Simulation summary

CsRbKSb in F$\bar{4}$3m, cubic was studied in DFT (r2SCAN), where its electron band mass equals 0.17 m_0.
MgHf$_{2}$Sn in P4/mmm, tetragonal was studied in DFT (PBEsol), where its E$_{form}$ equals -0.21 eV/atom.
MgZn$_{2}$Sc$_{2}$O$_{6}$ in R3m, rhombohedral (fixed MgZn$_{2}$In$_{2}$O$_{6}$ cell) was studied in hybrid DFT (HSE06), where its calculated band-gap energy equals 4.00 eV.
Within DFT (PBEsol), Pd$_{5}$Hg in Cmmm, orthorhombic (remark: without LO-TO splitting) is found to have a highest-frequency Γ mode without LO–TO splitting of 207 cm⁻¹.
SrIr$_{2}$Si$_{2}$ in I4/mmm, tetragonal was studied in DFT (r2SCAN), where its mean atomic volume equals 17.9 Å3/atom.
Within DFT (r2SCAN), GaSc$_{4}$InN$_{6}$ in P3m1, trigonal is found to have an E$_{form}$ of -1.46 eV/atom.
Within SOGGA, MgV$_{4}$AlC$_{2}$ in P$\bar{6}$m2, hexagonal is found to have an E$_{form}$ of -0.43 eV/atom.
Within DFT (r2SCAN), Ba$_{2}$GaSi$_{3}$ in Pmm2, orthorhombic is found to have a D$_{calc}$ of 4.589 g/cm3, an average nearest-neighbor distance of 2.747 angstrom, a lattice parameter along the a axis of 4.211 angstrom, a unit-cell edge length b of 5.137 angstrom, a c-axis lattice parameter of 7.170 angstrom and an avg. NN distance at the Ba site (12 neighbors) of 3.523 angstrom.
GdTi$_{2}$Mn$_{3}$ in P4/mmm, tetragonal was studied in DFT (PBEsol) (remark: not the ground state), where its magnetization M equals 1.76 μB per atom.
NiGaSb in R$\bar{3}$m, rhombohedral was studied in DFT (PBEsol), where its bulk modulus K equals 105 GPa.
Ba$_{4}$PoTe$_{3}$ in Pm$\bar{3}$m, cubic was studied in hybrid DFT (HSE06), where its calculated band-gap energy equals 2.23 eV.
Within MS-B86bl, In$_{3}$As$_{2}$ in R$\bar{3}$m, rhombohedral is found to have a mean atomic volume of 24.4 Å3/atom.